First-principles data

Within PBEsol, La3In2Al [No. 164] is found to have a heat of formation of -0.46 eV/atom.

Within PBEsol, NaAg3SiSe4 [P-43m] is found to have a heat of formation of -0.24 eV/atom.

TaRh2Zn [No. 139] was studied in revTPSS, where its heat of formation equals -0.59 eV/atom.

Zr2Si2TeSe [No. 99] was studied in PET-OMAD-S (machine-learned potential), where its heat of formation equals -1.02 eV/atom.

Within r2SCAN, NaBa2TlI6 [No. 146] is found to have a heat of formation of -1.80 eV/atom.

ordered Hg0.75Zn0.25Se [No. 121] was studied in LDA, where its heat of formation equals -0.30 eV/atom.

BaAg5 [No. 216] was studied in PBEsol, where its heat of formation equals -0.10 eV/atom.

When NaAlO2 (Pna21) is measured, the formation enthalpy is -273 kcal/mol (298 K). alpha-sodium aluminate was studied in MS-B86bl, where its heat of formation equals -2.46 eV/atom.

NiSbSe [No. 31] was studied in r2SCAN, where its heat of formation equals -0.31 eV/atom.

ZnSnAsSb [No. 160] was studied in optB88-vdW, where its heat of formation equals -0.08 eV/atom.

TiMoSi4C6 [No. 25] was studied in MACE-MPA-0 (machine-learned potential), where its heat of formation equals -0.12 eV/atom.

V3PdCu [No. 107] was studied in PET-OMat-S (machine-learned potential), where its heat of formation equals -0.11 eV/atom.

Within PET-OMat-S+D3(BJ) (machine-learned potential), Ga2B2AsPSb2 [No. 5] is found to have a heat of formation of 0.07 eV/atom.

ZrNi2 [No. 227] was studied in TM, where its heat of formation equals -0.41 eV/atom.

NbVN2 [Pmm2] (1 + 1 superlattice) was studied in RPA@r2SCAN (remark: doubtful: it includes the strain energy of another functional's geometry), where its heat of formation equals -1.14 eV/atom.

Experimentally, PtAl (P213) has a formation enthalpy of -47.95 kcal/mol (298 K). Within MS-PBEl, PtAl [C2/m] is found to have a heat of formation of -1.06 eV/atom.

K5CuSb2 [No. 166] was studied in PBEsol, where its heat of formation equals -0.35 eV/atom.

Within PBEsol, Ru2IrNi [Pmm2] is found to have a heat of formation of 0.05 eV/atom.

Within r2SCAN+D3(BJ), Cu2AlGaTe4 [I-4] is found to have a heat of formation of -0.35 eV/atom.

LiBeAs [P63/mmc] was studied in r2SCAN, where its heat of formation equals -0.04 eV/atom.

Within r2SCAN, Ca4HgO5 [I4/m] is found to have a heat of formation of -2.65 eV/atom.

Within PBEsol, In2GaBSb3P [No. 25] is found to have a heat of formation of 0.10 eV/atom.

TiSiC2 [R3m] was studied in r2SCAN, where its heat of formation equals -0.28 eV/atom.

Within RPA@PBEsol, FeGaPb [No. 216] (remark: not the ground state; doubtful: it includes the strain energy of another functional's geometry) is found to have a heat of formation of 0.30 eV/atom.

Sc2HfC2 [Immm] was studied in MACE-MPA-0 (machine-learned potential), where its heat of formation equals -0.61 eV/atom.

AsSeBr [No. 186] was studied in PBEsol+D3(BJ), where its heat of formation equals -0.42 eV/atom.

Lu2NO [R-3m] was studied in LDA, where its heat of formation equals -2.79 eV/atom.

Within LDA, TaW2Ru [F-43m] is found to have a heat of formation of -0.03 eV/atom.

Within HSE06, Li4IrO4 [No. 12] (remark: not the ground state) is found to have a heat of formation of -1.45 eV/atom.

Within LDA, VNi5 [No. 65] (remark: doubtful: it includes the strain energy of another functional's geometry) is found to have a heat of formation of -0.19 eV/atom.

HfTaNbIr [No. 216] was studied in SevenNet-l3i5 (machine-learned potential), where its heat of formation equals -0.43 eV/atom.

HfZr2 [No. 139] was studied in PBEsol, where its heat of formation equals 0.04 eV/atom.